First-principles data

Sc3P2S (Immm) | DFT (r2SCAN) | L* (CIELAB colour) 64 | a* value -1 | b* -2 | CIE 1976 a,b chroma 2
Mg3Bi (P63/mmc) | DFT (r2SCAN) | imaginary part of the interband dielectric function at 0.5 eV 66 | imaginary part of the interband dielectric function at 0.75 eV 61 | imaginary part of the interband dielectric function at 1 eV 57 | imaginary part of the interband dielectric function at 1.25 eV 53 | imaginary part of the interband dielectric function at 1.5 eV 29 | imaginary part of the interband dielectric function at 2 eV 18
La2Ga (Pnma) | DFT (r2SCAN) | imaginary part of the interband dielectric function at 0.5 eV 59 | imaginary part of the interband dielectric function at 0.75 eV 47 | imaginary part of the interband dielectric function at 1 eV 49 | imaginary part of the interband dielectric function at 1.25 eV 37 | imaginary part of the interband dielectric function at 1.5 eV 36 | imaginary part of the interband dielectric function at 2 eV 27
rozenite (FeSO4·4H2O) | r²SCAN+U+rVV10 | Fe 3d PDOS per atom integrated over occupied states 6.2 | VBM-referenced center of mass of the occupied Fe 3d partial DOS -3.05 eV | H 1s PDOS per atom integrated over occupied states 0.4 | VBM-referenced center of mass of the occupied H 1s partial DOS -8.83 eV | S 3p PDOS per atom integrated over occupied states 1.2 | VBM-referenced center of mass of the occupied S 3p partial DOS -7.96 eV